GdLu2Al5O12 (I4_1/acd) was studied in r²SCAN+rVV10, where its density ρ equals 6.51 g/cm³, its energy relative to competing phases equals 6 meV atom⁻¹ and its E_coh equals 6.92 eV atom⁻¹.
Sc9Mg3B12F2 (P31m) was studied in r2SCAN, where its density ρ equals 3.19 g/cm³, its energy relative to competing phases equals 57 meV atom⁻¹, its E_coh equals 5.53 eV atom⁻¹ and its density of states at the Fermi level equals 0.43 per eV per atom.
Within r²SCAN+rVV10, Rb2Ge2S5 (C2/c) is found to have a density ρ of 3.09 g/cm³, an energy relative to competing phases of -39 meV atom⁻¹ and an E_coh of 3.72 eV atom⁻¹. In the lab, Rb2Ge2S5 (monoclinic) shows a density of 3.11 g/cm³ (calculated from lattice parameters, X-ray).
Within r2SCAN, Ni3Pt5 (P-3m1) is found to have a density ρ of 17.18 g/cm³, an energy relative to competing phases of 41 meV atom⁻¹, an E_coh of 5.38 eV atom⁻¹ and a density of states at the Fermi level of 0.68 per eV per atom.
ZnBe3Se4 (I-42m) was studied in r²SCAN+rVV10, where its density ρ equals 4.63 g/cm³, its energy relative to competing phases equals 14 meV atom⁻¹ and its E_coh equals 3.92 eV atom⁻¹.
Within r2SCAN, BaPbBiSbO6 (Pmn2_1) is found to have a density ρ of 7.98 g/cm³ and an E_coh of 4.46 eV atom⁻¹.
Mg24Pt15Zn10 (R3m) was studied in r2SCAN, where its density ρ equals 8.25 g/cm³, its energy relative to competing phases equals 45 meV atom⁻¹, its E_coh equals 3.52 eV atom⁻¹ and its density of states at the Fermi level equals 0.32 per eV per atom.
Ba2Fe2GeO7 (P2_12_12_1) was studied in r²SCAN+U, where its density ρ equals 4.83 g/cm³ and its energy relative to competing phases equals 2 meV atom⁻¹.
KSc3Te4 (R-3m) was studied in r²SCAN+rVV10, where its density ρ equals 4.95 g/cm³, its E_coh equals 4.37 eV atom⁻¹ and its density of states at the Fermi level equals 0.363 per eV per atom.
Cs2Na10Pt14Cu8Zn (C2/m) was studied in r2SCAN, where its density ρ equals 9.46 g/cm³, its energy relative to competing phases equals 43 meV atom⁻¹, its E_coh equals 3.82 eV atom⁻¹ and its density of states at the Fermi level equals 0.38 per eV per atom.
RbNaCa2Re2O10 (P4/nmm) was studied in r2SCAN, where its density ρ equals 4.29 g/cm³, its energy relative to competing phases equals 16 meV atom⁻¹ and its E_coh equals 5.42 eV atom⁻¹.
LiAl3 (P6_3/mmc) was studied in PBEsol, where its density ρ equals 2.27 g/cm³, its energy relative to competing phases equals 25 meV atom⁻¹ and its density of states at the Fermi level equals 0.34 per eV per atom.
Within r2SCAN, Ni12In4N3 (Im-3m) is found to have a density ρ of 9.08 g/cm³, an energy relative to competing phases of 14 meV atom⁻¹, an E_coh of 4.32 eV atom⁻¹ and a density of states at the Fermi level of 0.30 per eV per atom.
KMnS2 (Pnma) was studied in r2SCAN, where its density ρ equals 2.84 g/cm³, its energy relative to competing phases equals -22 meV atom⁻¹ and its E_coh equals 3.70 eV atom⁻¹.
Within r2SCAN, K2LaSb3O10 (I4_1/amd) is found to have a density ρ of 5.59 g/cm³, an energy relative to competing phases of 35 meV atom⁻¹ and an E_coh of 4.65 eV atom⁻¹.
Within r²SCAN+U, BiFeO4 (Cmmm) is found to have a density ρ of 7.53 g/cm³ and an energy relative to competing phases of 42 meV atom⁻¹.
Within r²SCAN+rVV10, AsSe2 (C2/m) is found to have a density ρ of 5.19 g/cm³, an energy relative to competing phases of 37 meV atom⁻¹ and an E_coh of 2.90 eV atom⁻¹.
Sr4MgTe5 (I4) was studied in r2SCAN, where its density ρ equals 4.70 g/cm³, its energy relative to competing phases equals 57 meV atom⁻¹ and its E_coh equals 3.81 eV atom⁻¹.
Within r2SCAN, orthorhombic PtSi (Pnma) is found to have a density ρ of 12.29 g/cm³, an energy relative to competing phases of -32 meV atom⁻¹, an E_coh of 5.86 eV atom⁻¹ and a density of states at the Fermi level of 0.22 per eV per atom. Experiment gives it a density of 12.4 g/cm³ (MnP type).
Within r2SCAN, Sr2Sc7Hf2In3C3O2 (P4mm) is found to have a density ρ of 5.67 g/cm³, an energy relative to competing phases of 83 meV atom⁻¹, an E_coh of 5.44 eV atom⁻¹ and a density of states at the Fermi level of 0.31 per eV per atom.
LiZnN (F-43m) was studied in r²SCAN+rVV10, where its density ρ equals 5.03 g/cm³, its energy relative to competing phases equals -100 meV atom⁻¹ and its E_coh equals 3.12 eV atom⁻¹. Experiment gives LiZnN (F-43m) a density of 4.61 g/cm³ (antifluorite type).
Within r2SCAN, HfCu2Si2 (I4/mmm) is found to have a density ρ of 8.57 g/cm³, an energy relative to competing phases of 21 meV atom⁻¹, an E_coh of 5.09 eV atom⁻¹ and a density of states at the Fermi level of 0.21 per eV per atom.
Na3HgRu4O12 (R3) was studied in r2SCAN, where its density ρ equals 5.78 g/cm³, its energy relative to competing phases equals 38 meV atom⁻¹, its E_coh equals 4.39 eV atom⁻¹ and its density of states at the Fermi level equals 0.28 per eV per atom.
NiAl2GeO6 (R3) was studied in r²SCAN+U, where its density ρ equals 5.19 g/cm³.